TiPt5P [P4/mmm]
functional: revTPSS
DOS near E_F (about ±0.4 eV): 0.620 states/eV per atom

IrSc3Y3Te2 [P31m], neutral Sc vacancy defect (VSc), supercell size: 27 atoms
functional: hybrid DFT (HSE06)
DOS near E_F (about ±0.4 eV): 0.610 states/eV per atom

Mo3TaSe6Te2 [P1], Br dopant on a Te site (BrTe) (next to 1 Mo and 2 Ta), 1 out of 4
functional: HSE06+D3(BJ)
DOS near E_F (about ±0.4 eV): 0.176 states/eV per atom

CdLi2Ge [Fm-3m], neutral Li vacancy defect (VLi), supercell size: 32 atoms
functional: DFT (PBEsol)
DOS near E_F (about ±0.4 eV): 0.305 states/eV per atom

Rh3RuCa2Si4 [P-4m2], Au dopant on a Rh site (AuRh) (site 2 of 3), 1 out of 12
functional: MGGAC
DOS near E_F (about ±0.4 eV): 0.380 states/eV per atom

Cu2IrCoHf2Sc2 [P-4m2]
functional: DFT (PBEsol)
DOS near E_F (about ±0.4 eV): 0.735 states/eV per atom
ScHfIrCu–ScHfCoCu mixing energy (F-43m endmembers as reference): 1.582 meV per atom

MoTa5N6 [P-6]
functional: optB88-vdW
DOS near E_F (about ±0.4 eV): 0.312 states/eV per atom

Zr2Hf3N4 [C2/m]
functional: v2-sregTM
DOS near E_F (about ±0.4 eV): 0.389 states/eV per atom

AuTi3C [Pm-3m], B dopant on a C site (BC), 1 out of 8
functional: r2SCAN+rVV10
DOS near E_F (about ±0.4 eV): 0.548 states/eV per atom

Ga3InAg4La2 [P-4m2]
functional: hybrid DFT (HSE06)
DOS near E_F (about ±0.4 eV): 0.502 states/eV per atom

Ir2LaGeP [Cmme], Pb dopant on a Ge site (PbGe), 1 out of 6
functional: N12
DOS near E_F (about ±0.4 eV): 0.599 states/eV per atom

TaW2SnS8 [Imm2], neutral Li interstitial, 24-atom cell
functional: rVV10
remark: doubtful: the cells may differ in a second way, such as a distortion that only some of them made, so their differences needn't come from the stated change
DOS near E_F (about ±0.4 eV): 0.219 states/eV per atom

Mg3Ag4Al [R-3m], neutral Mg-on-Ag antisite (8-fold site), 32-atom cell
functional: hybrid DFT (HSE06)
DOS near E_F (about ±0.4 eV): 0.219 states/eV per atom

W2TaTi [P4mm], neutral W-on-Ti antisite (WTi), supercell size: 32 atoms
functional: DFT (PBEsol)
DOS near E_F (about ±0.4 eV): 0.999 states/eV per atom

W4NbZr [F-43m], Hf dopant on a Zr site (HfZr), 1 out of 4
functional: BLYP
DOS near E_F (about ±0.4 eV): 0.662 states/eV per atom

Ca6O5F [C2/m], Cl dopant on an O site (ClO) (site 3 of 3), 1 out of 15
functional: DFT (PBEsol)
DOS near E_F (about ±0.4 eV): 0.225 states/eV per atom